near-interface O vacancy with 2 N substituted for 2 O beside it, for amorphous HfO2 on amorphous In2O3, z = 5.4 Å into amorphous HfO2, with z = 0 at interface 1 / TASK (remark: one site in one model; one charge is only metastable; a nearby site is lower; a lower state of another sort isn't counted; includes a wider rearrangement of the stack; the same calculation in HSE06 missed its lab check) / trap energy ET − EV for the +2/+1 transition, with respect to the a-In2O3 valence band 3.56 eV